Formula & Symmetry & Case & Method & Remark & Electron effective mass [electron masses] & expt. \\
\hline
Pb$_2$F$_2$ClBr & P4mm & uniaxially strained by +3% along [100] & optB86b-vdW & - & 0.45 & - \\
ordered Hf$_{0.5}$Zr$_{0.25}$Ti$_{0.25}$O$_2$ & Pmm2 & P = 4.5 GPa & PBEsol & doubtful & 2.05 & - \\
ordered Sn$_{0.75}$Si$_{0.25}$O$_2$ & P2/m & P = 20 GPa & PBEsol & - & 0.28 & - \\
lanthanum pyrosilicate & P2$_1$/m & +1.5% (001) biaxial strain & r²SCAN & doubtful: two programs disagree under PBEsol & 0.93 & - \\
ordered Mg$_{0.5}$Hg$_{0.5}$Se & Pm & +1% (001) biaxial strain & LDA & - & 0.07 & - \\
Sc2Ge2Te5 & P-3m1 & - & rev-vdW-DF2 & - & 0.50 & - \\
Ga$_5$AlN$_6$ & R3 & uniaxially strained by +1.6% along [0001], zero transverse strain & PBE & - & 0.18 & - \\
KSn$_4$P$_3$O$_{12}$ & R3c & +2.4% (0001) biaxial strain & revTPSS & doubtful: the cells may differ in a second way, such as a distortion that only some of them made, so their differences needn't come from the stated change & 1.39 & - \\
SrAl$_2$HfO$_6$ & R32 & - & r²SCAN & - & 0.73 & - \\
Mg4As2Se & P-6m2 & - & r²SCAN & - & 0.16 & - \\
ordered NaTa$_{0.5}$Nb$_{0.5}$O$_3$ & Pmm2 & P = 12 GPa & r²SCAN & doubtful & 0.43 & - \\
titanium(IV) oxide(B) & C2/m & uniaxially strained by +1.5% along [010], zero transverse strain & GFN1-xTB (tight binding) & doubtful & 2.57 & unstrained TiO2 (anatase, I41/amd): electron mass 1 m_e (single crystal) \\
gamma-copper monoiodide & - & - & PBE+U & - & 0.18 & electron mass 0.3 m_e (from emission band temperature shift, exciton-electron collision emission) \\
YScAl2N4 & Pmm2 & -4.5% uniaxial strain along [100] & r2SCAN+rVV10 & - & 0.36 & - \\
ordered PbZnS$_{1.5}$Te$_{0.5}$ & P3m1 & - & LAK & doubtful & 0.66 & - \\
ScInN2 & R-3m & - & PBE & - & 0.72 & - \\
cubic aluminium arsenide & - & P = 3 GPa & LDA & - & 0.31 & AlAs (F-43m) at ambient pressure: electron mass 0.35 m_e (density-of-states, approximate) \\
ordered Sn$_{0.125}$Si$_{0.875}$C & Pm & +0.75% (001) biaxial strain & PBE & - & 0.36 & - \\
ordered Mg$_{0.25}$Zn$_{0.75}$S$_{0.75}$Se$_{0.25}$ & R3m & uniaxially strained by +0.5% along [1$\bar{1}$00] & PBE+D3(BJ) & - & 0.17 & - \\
ordered Ba$_{0.5}$Sr$_{0.5}$TiO$_3$ & P4/mmm & uniaxially strained by +2% along [110] & PBE & - & 0.60 & - \\
Hf2SnSiO8 & Cmm2 & - & PBE & - & 0.44 & - \\
In2ZnF4 & I4/mmm & - & PBEsol & - & 0.40 & - \\
PbSrTi2O6 & P4mm & - & PBE & doubtful & 0.71 & - \\
ordered Ge$_{0.5}$Si$_{0.5}$O$_2$ & P6$_3$mc & - & r²SCAN & - & 0.51 & - \\
BaSnHf$_2$O$_6$ & P4/mmm & - & PW91 & doubtful & 0.85 & - \\
Sb$_2$SeTe$_2$ & - & sheet & r²SCAN & - & 0.11 & - \\
ordered CdTe$_{0.25}$S$_{0.75}$ & P$\bar{4}$3m & uniaxially strained by +0.8% along [111] & PBE+D3(BJ) & - & 0.09 & - \\
ordered In$_{0.625}$Sc$_{0.375}$N & P$\bar{4}$ & - & PBEsol & - & 0.31 & - \\
alarsite (aluminum orthoarsenate) & - & - & rSCAN & - & 0.50 & - \\
ordered MoS$_{1.5}$Se$_{0.5}$ & P2$_1$/m & uniaxially strained by +0.5% along [010] & optB88-vdW & doubtful & 0.81 & - \\
anti-Ruddlesden-Popper Ca$_4$Sb$_2$O & - & +0.8% (001) biaxial strain & PBEsol & - & 0.21 & - \\
Ca$_2$TiSnO$_6$ & P4/mmm & - & r²SCAN & doubtful & 0.69 & - \\